Compound & Method & Remark & Result \\
\hline
amorphous Fe63B16Al15Cr6 & r²SCAN & a learned potential made the glass & density 6.489 g/cm³; mean coordination 12.2; mean bond length 2.512 Å; formation energy 0.00952 eV/atom \\
amorphous Ta$_{0.45}$Al$_{0.35}$Y$_{0.2}$O$_{1.95}$ & a learned potential & - & density 5.939 g/cm³; number density 75.46 atoms/nm³; mean coordination of the cations 5.527 \\
amorphous Ge$_{0.26}$Se$_{0.52}$S$_{0.22}$ & r2SCAN+rVV10 & a learned potential made the glass & density 3.666 g/cm³; Young's modulus 12.9 GPa; mean coordination 2.52; mean bond length 2.326 Å; formation energy -0.167 eV/atom \\
amorphous Hf$_{0.77}$La$_{0.18}$Ba$_{0.05}$O$_{1.86}$ & r2SCAN+rVV10 & a learned potential made the glass & density 8.456 g/cm³; Young's modulus 119 GPa; mean coordination of the cations 6.44; mean bond length 2.223 Å; formation energy -3.73 eV/atom \\